Calculated properties

We ran r2SCAN+rVV10 on vanadium replacing germanium (site 2 of 2) in SnGe₃O₈ (C2/m, #12) (site fraction 1/9) (remark: doubtful: it includes the strain energy of another functional's geometry) and found that its substitution energy is -2.30 eV.
We ran PET-OMat-S (machine-learned potential) on the VMnRuCo(110) surface (F4̄3m, #216) (4.1 Å thick film) and found that its surface energy is 2.17 J/m².
When Ta₂Ti₃WRu₆ (Immm, #71) is calculated with DFT (PBEsol), the density of states within about 0.4 eV of the Fermi level is 0.709 states/eV per atom and the energy of mixing from Ta5WRu6 and Ti5WRu6 in the Immm structure is 38.72 meV/atom.
We ran DFT (PBEsol) on Ca₂IrInN (P4/mmm, #123) and found that its density of states within about 0.4 eV of the Fermi level is 0.440 states/eV per atom.
We ran rMS-RPBEl on HfTa5Mo6 (Immm) and found that its density of states within about 0.4 eV of the Fermi level is 0.912 states/eV per atom.
When Sc3Pt3CuGe2 (P31m) is calculated with r2SCAN+SOC, the density of states within about 0.4 eV of the Fermi level is 0.485 states/eV per atom.
We ran HSE06 hybrid DFT on LiSn₃BiTe₅ (R3m, #160) and found that its volume is 31.5 Å³ per atom.
When hafnium replacing zinc in hexagonal zinc(II) sulfide (site fraction 1/18) is calculated with vdW-DF2, the substitution energy is 1.20 eV.